First-principles data

## gas-phase dissociation InH2(OMe) → InH(OMe) + H
ωB97M-V//ωB97X-D3(BJ) results
remark: not checked against measurements
D_0: 2.99 eV

## the gas-phase dissociation SiF(OH)2 → Si(OH)2 + F
B2GP-PLYP-D3(BJ)//ωB97X-D3(BJ) results
remark: not checked against measurements
D_0: 4.56 eV

## gas-phase dissociation Ti(OEt)4 → Ti(OEt)3 + OEt
r²SCAN-D4//ωB97X-D3(BJ) results
remark: not checked against measurements; a structure keeps a stray imaginary mode
D_0: 4.06 eV

## gas-phase dissociation GeH2(py) → GeH(py) + H, py: pyridine
B2GP-PLYP-D3(BJ)//ωB97X-D3(BJ) results
remark: not checked against measurements
D_0: 2.85 eV

## gas-phase dissociation ScCl3(NCMe) → ScCl3 + MeCN, NCMe: acetonitrile
r²SCAN-D4//ωB97X-D3(BJ) results
remark: not checked against measurements
D_0: 1.39 eV

## gas-phase dissociation TiCl3(OMe) → TiCl3 + OCH3
PBE0-D3(BJ)//ωB97X-D3(BJ) results
remark: not checked against measurements
D_0: 3.88 eV

## CH–CH bond cleavage in gas-phase C2H2, parent molecule: acetylene
B2GP-PLYP-D3(BJ)//ωB97X-D3(BJ) results
remark: not checked against measurements
D_0: 9.88 eV

## RhO(OH)2 → RhO(OH) + OH (gas phase)
ωB97M-V//ωB97X-D3(BJ) results
remark: not checked against measurements
D_0: 2.85 eV

## reaction GeCl3(OSiH3)(g) → GeCl2(OSiH3)(g) + Cl(g)
PBE0-D3(BJ)//ωB97X-D3(BJ) results
remark: not checked against measurements
D_0: 3.82 eV

## gas-phase dissociation ZnMe(SiCl3) → Zn(SiCl3) + CH3
PBE0-D3(BJ)//ωB97X-D3(BJ) results
remark: not checked against measurements
D_0: 2.91 eV

## the gas-phase dissociation Al(O2CH)2 → Al(O2CH) + O2CH
r²SCAN-D4//ωB97X-D3(BJ) results
remark: not checked against measurements
D_0: 3.93 eV

## gas-phase dissociation Se(SiMe3)F → Se(SiMe3) + F
r²SCAN-D4//ωB97X-D3(BJ) results
remark: not checked against measurements
D_0: 3.30 eV